First-principles data

[PW91] CsTlGe2Cl6 (P4/mmm) (remark: doubtful: the result may have an error that comes from the set-up or the analysis): mean electron effective mass = 0.14 m_e
[PBEsol+SOC] Nb3AlC2 (P63/mmc): density of states within about 0.4 eV of the Fermi level = 0.302 states/eV per atom
[PET-OMat-S (machine-learned potential)] TiTa2C3 (Cmcm, orthorhombic): formation energy = -0.78 eV/atom
[LDA] Pd2Ni2GeSi3 (Pm, monoclinic), under biaxial strain of +1.5% in the (010) plane: volume = 13.4 Å³/atom
[PBEsol] AlGaAs2 (P-4m2, tetragonal), under biaxial strain of +0.8% in the (001) plane (remark: without LO-TO splitting): highest zone-center phonon frequency = 379 cm-1
[GFN1-xTB (tight binding)] Ga2PAs (Pm, monoclinic): volume = 23.2 Å³/atom
[AM05] ZrW2TiSi4 (Pm, monoclinic): volume = 14.8 Å³/atom
[PBEsol] full-Heusler CrMn2Al (remark: doubtful): density of states within about 0.2 eV of the Fermi level = 0.667 states/eV per atom, mean Fermi velocity = 2.558 10⁵ m/s, spin polarisation near the Fermi level = -73.23 %, largest spin moment on one atom = 0.893 μB